Computed values

Q: What does PBE+D3(BJ) give for trigonal Pt₃S₂Se₄ [P3m1] (remark: doubtful)?
A: The average DOS within approximately ±0.2 eV of the Fermi level is 0.185 states/eV per atom.

Task: estimate the r²SCAN+rVV10 result for tetragonal RuRhAl₂ [P4/mmm].
Answer: average DOS within approximately ±0.2 eV of the Fermi level 0.345 states/eV per atom and avg. Fermi velocity vF 6.687 10⁵ m/s

Task: estimate the BLYP result for orthorhombic Nb₂CuAl [Pmmm] (+1% (001) biaxial strain).
Answer: average DOS within approximately ±0.2 eV of the Fermi level 0.714 states/eV per atom

Task: estimate the r2SCAN meta-GGA result for HfGe2 [Cmcm] (-0.5% biaxial strain in the (001) plane).
Answer: average DOS within approximately ±0.2 eV of the Fermi level 0.259 states/eV per atom, strain energy per atom 0.644 meV atom⁻¹ and mean in-plane stress (negative in compression) -1.117 GPa

Q: What does r²SCAN+rVV10 give for WReS3Se [P3m1]?
A: The average DOS within approximately ±0.2 eV of the Fermi level is 0.470 states/eV per atom.

Task: estimate the DFT-LDA result for trigonal NbMoSe₃Te [P3m1].
Answer: average DOS within approximately ±0.2 eV of the Fermi level 0.697 states/eV per atom

Q: What does DFT (PBEsol) give for monoclinic Mn₂IrCo [C2/m] (remark: not the ground state)?
A: The average DOS within approximately ±0.2 eV of the Fermi level is 1.478 states/eV per atom, the avg. Fermi velocity vF is 2.760 10⁵ m/s, the spin polarisation in the vicinity of the Fermi level is -8.79 % and the maximum local spin moment is 0.447 μB.

Task: estimate the DFT (PBEsol) result for orthorhombic NbVP₂ [Imm2] (-3% (001) biaxial strain).
Answer: average DOS within approximately ±0.2 eV of the Fermi level 0.284 states/eV per atom and avg. Fermi velocity vF 2.715 10⁵ m/s